Computed values

LDA gives AgCaSb (Pnma, no. 62) a reflectance at 589 nm of 49.35 %, a refractive index at 589 nm of 4.618, an extinction coefficient at 589 nm of 2.215, a refractive index at 193 nm of 1.247 and an extinction coefficient at 193 nm of 1.808.
rev-vdW-DF2 gives Al4AsN2P (Pmm2, no. 25) a reflectance at 589 nm of 26.36 %, a refractive index at 589 nm of 2.825, an extinction coefficient at 589 nm of 0.846, a refractive index at 193 nm of 1.740 and an extinction coefficient at 193 nm of 1.837.
SG4 gives BeHg3Se2Te2 (Pmm2) a reflectance at 589 nm of 35.78 %, a refractive index at 589 nm of 3.525, an extinction coefficient at 589 nm of 1.216, a refractive index at 193 nm of 1.635 and an extinction coefficient at 193 nm of 2.127.
r²SCAN predicts that Hf4RhZr (P4/mmm, no. 123) (uniaxially strained by -0.5% along [001]) has a reflectance at 589 nm of 50.23 %, a refractive index at 589 nm of 3.050, an extinction coefficient at 589 nm of 2.847, a refractive index at 193 nm of 1.483 and an extinction coefficient at 193 nm of 2.162.
r²SCAN predicts that IrRh6In (P4/mmm) (-1.5% uniaxial strain along [001]) has a reflectance at 589 nm of 77.08 %, a refractive index at 589 nm of 2.499, an extinction coefficient at 589 nm of 5.600, a refractive index at 193 nm of 0.963 and an extinction coefficient at 193 nm of 1.925.
HSE06+BSE predicts that cubic perovskite AlLaO3 has a reflectance at 589 nm of 13.87 % and a refractive index at 589 nm of 2.187. Measurements on AlLaO3 (phase not stated) find a refractive index of 4.98 (at 299792 nm, at 1 THz).
HSE06+BSE predicts that Mg2ZnCdO4 (C2/m) (on the lattice of Mg2ZnGeO4) has a reflectance at 589 nm of 12.07 % and a refractive index at 589 nm of 2.065.
r²SCAN predicts that MnIn12 (Im-3) (at 2 GPa) has a reflectance at 589 nm of 84.96 %, a refractive index at 589 nm of 1.604, an extinction coefficient at 589 nm of 5.992, a refractive index at 193 nm of 0.220 and an extinction coefficient at 193 nm of 1.920.
HSE06+BSE predicts that AsMg2N3 (Cmc21, no. 36) (under +3.38% shear between [100] and [001]) has a reflectance at 589 nm of 15.12 % and a refractive index at 589 nm of 2.272.
r²SCAN gives plattnerite (O2Pb) (+1% isotropic strain within the (001) plane) a reflectance at 589 nm of 19.68 %, a refractive index at 589 nm of 2.418, an extinction coefficient at 589 nm of 0.599, a refractive index at 193 nm of 1.679 and an extinction coefficient at 193 nm of 0.823. Experiment gives unstrained O2Pb (plattnerite, P42/mnm) a refractive index of 2.3 (at 671 nm, nearly opaque, no birefringence seen).
r²SCAN gives TaPt (Pm-3m) a reflectance at 589 nm of 82.67 % and an extinction coefficient at 589 nm of 3.527.
r²SCAN gives Hf2N2Zr (R3m, no. 160) (2.5 GPa) a reflectance at 589 nm of 49.22 %, a refractive index at 589 nm of 2.767, an extinction coefficient at 589 nm of 2.758, a refractive index at 193 nm of 2.416 and an extinction coefficient at 193 nm of 1.719.
r²SCAN predicts that C4HfSi2Ta (P3m1, no. 156) has a reflectance at 589 nm of 26.12 %, a refractive index at 589 nm of 2.767, an extinction coefficient at 589 nm of 0.889, a refractive index at 193 nm of 2.769 and an extinction coefficient at 193 nm of 2.127.
r2SCAN+D3(BJ) predicts that P2S3 (Pnma, no. 62) (remark: doubtful) has a reflectance at 589 nm of 42.13 %, a refractive index at 589 nm of 4.449 and an extinction coefficient at 589 nm of 1.030.
PBEsol gives AlCo3Mo4Nb8 (Pm-3m, no. 221) a reflectance at 589 nm of 65.04 %, a refractive index at 589 nm of 4.365, an extinction coefficient at 589 nm of 4.600, a refractive index at 193 nm of 0.900 and an extinction coefficient at 193 nm of 2.934.
PBEsol gives PbS3Ti (Pm-3m, no. 221) a reflectance at 589 nm of 51.96 %, a refractive index at 589 nm of 2.974, an extinction coefficient at 589 nm of 2.995, a refractive index at 193 nm of 0.888 and an extinction coefficient at 193 nm of 1.688.